Computed values

Compound & Space group & Case & experiment & Method & Remark & Workfunction [eV] \\
\hline
orthorhombic SrAuP & Cmc21 & (010) surface, 11.5 Å thick & - & PBEsol & - & 3.92 \\
4H hexagonal Ag & - & (10-11) surface, 11.4 Å thick & Ag (Fm-3m): work function 4.52 eV & r2SCAN+D3(BJ) & - & 4.33 \\
tetragonal TiNi3Zn2 & P4/mmm & (110) surface, 5.8 Å thick & - & GAM & - & 4.14 \\
orthorhombic TaPd3 & Pmmn & (100) surface, 11.3 Å thick & - & PBEsol & - & 4.92 \\
monoclinic Ti2Al5 & C2/m & (100) surface, 5.7 Å thick & - & r2SCAN & - & 3.39 \\
Ti2Sn3SSe9 & Cm & sheet, 2 layers & - & HSE06+D3(BJ) & doubtful & 6.08 \\
MgScNi & - & (001) surface slab, approximately 8 Å thick, indexed in the ordered unit cell, with In on the outermost Mg sites & - & PBEsol & - & 3.81 \\
Ru & R-3m & (11-20) surface, 4.0 Å film & Ru (hexagonal close packed, P63/mmc): work function 4.71 eV & PBEsol & - & 4.49 \\